Computed values

Mo$_4$S$_5$Se$_2$Te (P3m1) was studied in rev-vdW-DF2, where its heat of formation equals -0.82 eV per atom.
CuRhSc$_2$ (Fm$\bar{3}$m) was studied in PET-OMAD-S (machine-learned potential), where its heat of formation equals -0.64 eV per atom.
Within RPA@PBEsol, GaFe$_2$Mn (P4/mmm) (remark: doubtful: it includes the strain energy of another functional's geometry) is found to have a heat of formation of -0.09 eV per atom.
InGeTe$_3$ (P2$_1$/m) was studied in PET-OMat-S (machine-learned potential), where its heat of formation equals -0.12 eV per atom.
Mn2Fe3GaS8 (R-3m) was studied in r2SCAN (remark: doubtful: the cell isn't fully relaxed), where its heat of formation equals -0.65 eV per atom.
Within PBEsol, CrV$_2$TiC$_4$ (R3m) is found to have a heat of formation of -0.48 eV per atom.
Within PET-MAD-S 1.6 (machine-learned potential), AuCdBa$_6$ (I4/mmm) is found to have a heat of formation of -0.28 eV per atom.
Within LDA, Cs$_3$GeSb$_3$ (Cm) (remark: doubtful: it includes the strain energy of another functional's geometry) is found to have a heat of formation of -0.46 eV per atom.